DFT results

[DFT (r2SCAN)] OsSi [Pm-3m], free-standing 0.56 nm diameter [111] nanowire, 10 atoms per repeat, as Os5Si5 (remark: partly reconstructed from the ideal cut; magnetic here, unlike the bulk, perhaps spuriously; its moments gain little, and may vanish with more k-points): N(EF) = 0.295 states/(eV atom)
[PBEsol on rescaled r2SCAN geometries] molybdenum (Mo) [Im-3m], freestanding (111) thin film (t = 1.18 nm), thickness: 13 atomic layers, adsorbate: F (ordered, top side only), coverage: 5.8 atoms/nm²: density of states at the Fermi energy per conductor atom = 0.657 states/(eV atom)
[PBEsol + non-self-consistent spin-orbit coupling on rescaled r2SCAN geometries] ditantalum nitride (Ta₂N) [P-3m1], freestanding [10-10]-oriented nanowire, 0.44 nm in diameter,, 6 atoms/cell, cell formula Ta₄N₂ (remark: functionals differ widely on its moments): N(EF) = 1.13 states/(eV atom)
[r2SCAN on PBEsol geometries] ruthenium (Ru) [P6₃/mmc], random distribution of Sb on the Ru sublattice, 3.1 for every 100 atomic sites of the perfect crystal: N(EF) = 0.76 states/(eV atom)
[DFT (r2SCAN)] Al3Sc [Pm-3m], free-standing 2.15 nm diameter [111] nanowire, 151 atoms per repeat, as Al113Sc38: N(EF) = 0.427 states/(eV atom)
[RPBE on rescaled PBEsol geometries] nickel (Ni) [Fm-3m], freestanding [100]-oriented nanowire, 1 nm in diameter,, 26-atom repeat unit (remark: a lower magnetic state may have been missed): N(EF) = 1.73 states/(eV atom)
[PBEsol on rescaled r2SCAN geometries] tantalum nitride (TaN) [Fm-3m], freestanding [110]-oriented nanowire, 1.02 nm in diameter,, 24 atoms/cell, cell formula Ta₁₂N₁₂: N(EF) = 0.221 states/(eV atom)
[DFT (r2SCAN)] Ni2Al3 [P-3m1], free-standing 0.61 nm diameter [10-10] nanowire, 15 atoms per repeat, as Al9Ni6: N(EF) = 0.239 states/(eV atom)
[RPBE on rescaled r2SCAN geometries] PdSi [Pnma], free-standing 0.73 nm diameter [100] nanowire, 16 atoms per repeat, as Pd8Si8 (remark: partly reconstructed from the ideal cut): N(EF) = 0.591 states/(eV atom)